compound; space group; case; theory; remark; result; observed
high quartz (silicon dioxide); -; -; GGA-PBEsol; -; enthalpy of formation -2.8 eV/atom; SiO2 (alpha, P3121): formation enthalpy -910.94 kJ/mol (298 K)
ThInTe; P4/nmm; -; r²SCAN; -; calculated band gap Eg 0.0 eV; -
Li2MgSn; P4/mmm; -; PBE+D3(BJ); without LO-TO splitting; maximum zone-center phonon frequency (no LO-TO splitting) 373 cm^-1; -
InScAlN3 (indium scandium aluminum nitride); P3m1; -; PET-OMat-S (machine-learned potential); -; lowest zone-centre optic mode frequency (negative when imaginary) 63.18 cm^-1; -
RhCuAl intermetallic; P3m1; -; GGA-PBEsol; -; "calculated density 8.107 g/cc; average nearest-neighbour interatomic distance 2.523 Å; unit-cell parameter a 2.750 Å; c-axis lattice parameter 6.051 Å; average nearest-neighbor distance at the 12-coordinate Rh site 2.665 Å"; -
KO3Br; R3m; -1% biaxial strain in the (0001) plane; HSE06@PBE; -; calculated minimum direct band gap 5.235 eV; -
Ga4N2PAs; I-42m; +2% biaxial strain in the (110) plane; vdW-DF-C09; -; calculated band gap Eg 0.0 eV; -
ordered Sc0.25In0.75N; P3m1; +0.8% biaxial strain in the (0001) plane; GGA-PBE; -; calculated band gap Eg 0.6 eV; -